[DFT-r2SCAN] tetragonal AgLa2Pd3Zn4 (space group #115): average partial charge on lanthanum by Bader partitioning = 1.58 e, average partial charge on palladium by Bader partitioning = -0.96 e, average partial charge on silver by Bader partitioning = -0.45 e, average partial charge on zinc by Bader partitioning = 0.04 e
[DFT-HSE06] Rb4B9Se9 (space group P-1): theoretical minimum direct energy gap = 3.28 eV, theoretical band gap with SOC = 3.18 eV